amorphous SiO2 with 4.1 OH per nm², etch step (*O)2Si(OH)2 + H2O(g) + H2O(g) → (*O)Si(OH)3 + *OH + H2O(g) (H2O breaking the Si-O back bond, with a second H2O as the proton's relay; once the site has reacted with 1 H2O), at the Si that starts bonded to O at 1.61, O at 1.63, O at 1.63 and O at 1.63 Å, whose 1.63 Å bond breaks, 1.45 nm² cell / HSE06-D3(BJ)//r²SCAN+rVV10 (remark: not checked against measurements; one patch of a glass that a learned potential made; one site of one small amorphous model; the surface is metastable, as it has a lower form) / co-adsorption energy of the two reactant molecules (negative if bound): -1.37 eV / reaction energy from separated reactants to separated products: -0.24 eV / overall reaction energy at the best site identified (reactants and products both separated): -0.33 eV / E(adsorbed products) − E(separated reactants): -0.72 eV / E_des of the gaseous product: 0.48 eV